Crystal	Symmetry	Theory	Result
Rh2MnAl	P4/mmm, No. 123	DFT (r2SCAN)	plasma energy ħω_p 4.14 eV; r.m.s. Fermi speed 4.62 ×10⁵ m/s; resistivity–mean free path product (ρλ) 14.1 ×10⁻¹⁶ Ω m²; min. plasma freq. 3.79 eV; largest intraband plasma frequency 4.30 eV; resistivity × MFP along the best axis 13.2 ×10⁻¹⁶ Ω m²
Zr2TiPd4As4	Pm, No. 6	DFT (r2SCAN)	plasma energy ħω_p 1.09 eV; r.m.s. Fermi speed 2.45 ×10⁵ m/s; resistivity–mean free path product (ρλ) 109 ×10⁻¹⁶ Ω m²; min. plasma freq. 0.89 eV; largest intraband plasma frequency 1.20 eV; resistivity × MFP along the best axis 87.6 ×10⁻¹⁶ Ω m²
Ti2Rh2Sn	P4/mbm, No. 127	DFT (r2SCAN)	plasma energy ħω_p 2.59 eV; r.m.s. Fermi speed 4.25 ×10⁵ m/s; resistivity–mean free path product (ρλ) 33.4 ×10⁻¹⁶ Ω m²; min. plasma freq. 2.36 eV; largest intraband plasma frequency 3.00 eV; resistivity × MFP along the best axis 26.3 ×10⁻¹⁶ Ω m²
Ti4C3N	R-3m	DFT (r2SCAN)	plasma energy ħω_p 4.48 eV; r.m.s. Fermi speed 6.71 ×10⁵ m/s; resistivity–mean free path product (ρλ) 17.0 ×10⁻¹⁶ Ω m²; min. plasma freq. 3.55 eV; largest intraband plasma frequency 4.88 eV; resistivity × MFP along the best axis 14.4 ×10⁻¹⁶ Ω m²
RhCu5Al6	Cmmm, No. 65	DFT (r2SCAN)	plasma energy ħω_p 5.07 eV; r.m.s. Fermi speed 8.28 ×10⁵ m/s; resistivity–mean free path product (ρλ) 17.1 ×10⁻¹⁶ Ω m²; min. plasma freq. 4.64 eV; largest intraband plasma frequency 5.71 eV; resistivity × MFP along the best axis 13.7 ×10⁻¹⁶ Ω m²
Hf3CuAl3Si2	P-62m, No. 189	DFT (r2SCAN)	plasma energy ħω_p 1.76 eV; r.m.s. Fermi speed 3.33 ×10⁵ m/s; resistivity–mean free path product (ρλ) 56.3 ×10⁻¹⁶ Ω m²; min. plasma freq. 1.74 eV; largest intraband plasma frequency 1.77 eV; resistivity × MFP along the best axis 55.0 ×10⁻¹⁶ Ω m²
CaYGa4	I-4m2, No. 119	DFT (r2SCAN)	plasma energy ħω_p 4.31 eV; r.m.s. Fermi speed 5.72 ×10⁵ m/s; resistivity–mean free path product (ρλ) 15.7 ×10⁻¹⁶ Ω m²; min. plasma freq. 3.82 eV; largest intraband plasma frequency 4.54 eV; resistivity × MFP along the best axis 14.0 ×10⁻¹⁶ Ω m²
Sr3CuAg3	C2/m, No. 12	DFT (r2SCAN)	plasma energy ħω_p 3.45 eV; r.m.s. Fermi speed 4.79 ×10⁵ m/s; resistivity–mean free path product (ρλ) 22.4 ×10⁻¹⁶ Ω m²; min. plasma freq. 3.06 eV; largest intraband plasma frequency 4.04 eV; resistivity × MFP along the best axis 18.1 ×10⁻¹⁶ Ω m²
La4BCl4	C2/m, No. 12	r2SCAN+rVV10	plasma energy ħω_p 2.23 eV; r.m.s. Fermi speed 3.48 ×10⁵ m/s; resistivity–mean free path product (ρλ) 35.6 ×10⁻¹⁶ Ω m²; min. plasma freq. 1.45 eV; largest intraband plasma frequency 3.11 eV; resistivity × MFP along the best axis 18.5 ×10⁻¹⁶ Ω m²
Nb5Ir	Cmmm, No. 65	DFT (r2SCAN)	plasma energy ħω_p 5.88 eV; r.m.s. Fermi speed 5.68 ×10⁵ m/s; resistivity–mean free path product (ρλ) 8.71 ×10⁻¹⁶ Ω m²; min. plasma freq. 5.59 eV; largest intraband plasma frequency 6.35 eV; resistivity × MFP along the best axis 7.68 ×10⁻¹⁶ Ω m²
TlNi(SO4)2	C2/m, No. 12	r2SCAN+U	plasma energy ħω_p 0.31 eV; r.m.s. Fermi speed 0.98 ×10⁵ m/s; resistivity–mean free path product (ρλ) 614 ×10⁻¹⁶ Ω m²; min. plasma freq. 0.18 eV; largest intraband plasma frequency 0.44 eV; resistivity × MFP along the best axis 335 ×10⁻¹⁶ Ω m²
Mg3Ag4In2Ga2	P-3m1, No. 164	DFT (r2SCAN)	plasma energy ħω_p 6.64 eV; r.m.s. Fermi speed 10.2 ×10⁵ m/s; resistivity–mean free path product (ρλ) 11.7 ×10⁻¹⁶ Ω m²; min. plasma freq. 6.54 eV; largest intraband plasma frequency 6.69 eV; resistivity × MFP along the best axis 11.6 ×10⁻¹⁶ Ω m²
Sr2Au3In4Sn	P-4m2	DFT (r2SCAN)	plasma energy ħω_p 4.89 eV; r.m.s. Fermi speed 7.79 ×10⁵ m/s; resistivity–mean free path product (ρλ) 16.5 ×10⁻¹⁶ Ω m²; min. plasma freq. 3.85 eV; largest intraband plasma frequency 5.33 eV; resistivity × MFP along the best axis 13.9 ×10⁻¹⁶ Ω m²
Hf2C	R-3m, No. 166	DFT (r2SCAN)	plasma energy ħω_p 4.19 eV; r.m.s. Fermi speed 3.95 ×10⁵ m/s; resistivity–mean free path product (ρλ) 12.6 ×10⁻¹⁶ Ω m²; min. plasma freq. 3.64 eV; largest intraband plasma frequency 4.44 eV; resistivity × MFP along the best axis 11.6 ×10⁻¹⁶ Ω m²
AgZn2	Cm, No. 8	DFT (r2SCAN)	plasma energy ħω_p 8.19 eV; r.m.s. Fermi speed 12.8 ×10⁵ m/s; resistivity–mean free path product (ρλ) 9.77 ×10⁻¹⁶ Ω m²; min. plasma freq. 7.71 eV; largest intraband plasma frequency 8.51 eV; resistivity × MFP along the best axis 9.03 ×10⁻¹⁶ Ω m²
Zr4BiSb	I4mm, No. 107	DFT (r2SCAN)	plasma energy ħω_p 3.51 eV; r.m.s. Fermi speed 4.20 ×10⁵ m/s; resistivity–mean free path product (ρλ) 18.0 ×10⁻¹⁶ Ω m²; min. plasma freq. 2.39 eV; largest intraband plasma frequency 3.96 eV; resistivity × MFP along the best axis 14.7 ×10⁻¹⁶ Ω m²
Sc2MnGa5	I4/mmm, No. 139	DFT (r2SCAN)	plasma energy ħω_p 3.79 eV; r.m.s. Fermi speed 4.91 ×10⁵ m/s; resistivity–mean free path product (ρλ) 18.1 ×10⁻¹⁶ Ω m²; min. plasma freq. 3.75 eV; largest intraband plasma frequency 3.82 eV; resistivity × MFP along the best axis 17.7 ×10⁻¹⁶ Ω m²
ScRuPtAl	F-43m, No. 216	DFT (r2SCAN)	plasma energy ħω_p 2.20 eV; r.m.s. Fermi speed 5.95 ×10⁵ m/s; resistivity–mean free path product (ρλ) 62.9 ×10⁻¹⁶ Ω m²
Y3NbAl8	R3m	DFT (r2SCAN)	plasma energy ħω_p 2.33 eV; r.m.s. Fermi speed 3.18 ×10⁵ m/s; resistivity–mean free path product (ρλ) 30.1 ×10⁻¹⁶ Ω m²; min. plasma freq. 1.89 eV; largest intraband plasma frequency 2.52 eV; resistivity × MFP along the best axis 25.5 ×10⁻¹⁶ Ω m²
Hf2PtGe2	C2/m, No. 12	DFT (r2SCAN)	plasma energy ħω_p 2.63 eV; r.m.s. Fermi speed 4.22 ×10⁵ m/s; resistivity–mean free path product (ρλ) 32.9 ×10⁻¹⁶ Ω m²; min. plasma freq. 2.38 eV; largest intraband plasma frequency 2.90 eV; resistivity × MFP along the best axis 29.5 ×10⁻¹⁶ Ω m²
TiFe12	I4/mmm, No. 139	DFT (r2SCAN)	plasma energy ħω_p 4.04 eV; r.m.s. Fermi speed 3.86 ×10⁵ m/s; resistivity–mean free path product (ρλ) 15.2 ×10⁻¹⁶ Ω m²; min. plasma freq. 3.94 eV; largest intraband plasma frequency 4.21 eV; resistivity × MFP along the best axis 12.8 ×10⁻¹⁶ Ω m²
HfRh8	I4/mmm, No. 139	DFT (r2SCAN)	plasma energy ħω_p 4.56 eV; r.m.s. Fermi speed 3.30 ×10⁵ m/s; resistivity–mean free path product (ρλ) 8.94 ×10⁻¹⁶ Ω m²; min. plasma freq. 4.28 eV; largest intraband plasma frequency 5.08 eV; resistivity × MFP along the best axis 7.43 ×10⁻¹⁶ Ω m²
Zr6PdZn	I4/mmm	DFT (r2SCAN)	plasma energy ħω_p 2.80 eV; r.m.s. Fermi speed 3.29 ×10⁵ m/s; resistivity–mean free path product (ρλ) 22.8 ×10⁻¹⁶ Ω m²; min. plasma freq. 2.61 eV; largest intraband plasma frequency 2.90 eV; resistivity × MFP along the best axis 20.5 ×10⁻¹⁶ Ω m²
Tl3Pu2O7	Cmmm, No. 65	r2SCAN+rVV10	plasma energy ħω_p 1.28 eV; r.m.s. Fermi speed 1.89 ×10⁵ m/s; resistivity–mean free path product (ρλ) 58.9 ×10⁻¹⁶ Ω m²; min. plasma freq. 0.04 eV; largest intraband plasma frequency 1.94 eV; resistivity × MFP along the best axis 26.2 ×10⁻¹⁶ Ω m²
RhPt3In	Cmcm, No. 63	DFT (r2SCAN)	plasma energy ħω_p 3.40 eV; r.m.s. Fermi speed 3.11 ×10⁵ m/s; resistivity–mean free path product (ρλ) 15.3 ×10⁻¹⁶ Ω m²; min. plasma freq. 1.84 eV; largest intraband plasma frequency 4.09 eV; resistivity × MFP along the best axis 10.8 ×10⁻¹⁶ Ω m²
Mg4CuAg2	R-3m, No. 166	DFT (r2SCAN)	plasma energy ħω_p 6.10 eV; r.m.s. Fermi speed 9.72 ×10⁵ m/s; resistivity–mean free path product (ρλ) 13.7 ×10⁻¹⁶ Ω m²; min. plasma freq. 4.70 eV; largest intraband plasma frequency 6.70 eV; resistivity × MFP along the best axis 11.7 ×10⁻¹⁶ Ω m²
Sc4NiRu2In	R-3m, No. 166	DFT (r2SCAN)	plasma energy ħω_p 3.78 eV; r.m.s. Fermi speed 4.95 ×10⁵ m/s; resistivity–mean free path product (ρλ) 18.3 ×10⁻¹⁶ Ω m²; min. plasma freq. 3.60 eV; largest intraband plasma frequency 3.87 eV; resistivity × MFP along the best axis 17.5 ×10⁻¹⁶ Ω m²
Ni2AuIn	Fm-3m, No. 225	DFT (r2SCAN)	plasma energy ħω_p 6.20 eV; r.m.s. Fermi speed 6.15 ×10⁵ m/s; resistivity–mean free path product (ρλ) 7.99 ×10⁻¹⁶ Ω m²
Fe3Ni2N	P4132	DFT (r2SCAN)	plasma energy ħω_p 2.34 eV; r.m.s. Fermi speed 1.64 ×10⁵ m/s; resistivity–mean free path product (ρλ) 22.7 ×10⁻¹⁶ Ω m²; current spin polarisation P 56 %
CuAgAu3	C2/m, No. 12	DFT (r2SCAN)	plasma energy ħω_p 7.55 eV; r.m.s. Fermi speed 11.5 ×10⁵ m/s; resistivity–mean free path product (ρλ) 10.3 ×10⁻¹⁶ Ω m²; min. plasma freq. 7.25 eV; largest intraband plasma frequency 7.93 eV; resistivity × MFP along the best axis 8.78 ×10⁻¹⁶ Ω m²
La2Fe2Ge2N	C2/m	DFT (r2SCAN)	plasma energy ħω_p 1.73 eV; r.m.s. Fermi speed 2.43 ×10⁵ m/s; resistivity–mean free path product (ρλ) 43.3 ×10⁻¹⁶ Ω m²; min. plasma freq. 1.46 eV; largest intraband plasma frequency 1.87 eV; resistivity × MFP along the best axis 38.3 ×10⁻¹⁶ Ω m²
Pd5SnAs	P4/mmm, No. 123	DFT (r2SCAN)	plasma energy ħω_p 4.49 eV; r.m.s. Fermi speed 5.03 ×10⁵ m/s; resistivity–mean free path product (ρλ) 14.1 ×10⁻¹⁶ Ω m²; min. plasma freq. 4.39 eV; largest intraband plasma frequency 4.67 eV; resistivity × MFP along the best axis 13.6 ×10⁻¹⁶ Ω m²